Computed values

BEEF-vdW run on In2Sb2Se3Te3 in Pm (remark: doubtful) finished: directionally averaged hole effective mass (harmonic mean) = 0.418 m₀
GGA-PBEsol run on MgBeGeSiAs4 in I-4 finished: directionally averaged hole effective mass (harmonic mean) = 0.206 m₀, isotropic shear modulus μ (Hill approximation) = 35.98 GPa, Hill Young's modulus EH = 91.74 GPa, C11 = 100.1 GPa, C12 = 50.54 GPa